Calculated properties

compound & symmetry & system & functional & remark & C_Q(⁴⁵Sc) [MHz] \\
\hline
tetragonal GeO2 & - & Sc on the Ge site (Sc_Ge), charge 0, spin 1/2, about Cs symmetry, nucleus: Sc with 6 O at 1.96 to 2.16 Å, part of the defect, 2.16 Å from the atom with the most spin & PBEsol on HSE06 geometries & not checked against measurements & -20.0 \\
HfZrO4 & Pc, no. 7 & Sc–Y defect pair (Sc_Hf–Y_Hf), polar orthorhombic phase, Hf and Zr in alternate (001) planes, charge -1, spin 1/2, about C1 symmetry, nucleus: Sc with 7 O at 2.05 to 2.32 Å, part of the defect, 2.05 Å from the atom with the most spin & PBEsol on HSE06 geometries & not checked against measurements; this charge is never the stable one & 17.9 \\